First-principles data

Within r²SCAN+rVV10, RbCaSnCl5 (C2/c, No. 15) is found to have a mean Bader charge (Rb) of 0.88 e, a mean Bader charge (Ca) of 1.61 e, a mean Bader charge (Sn) of 1.32 e and a mean Bader charge (Cl) of -0.76 e.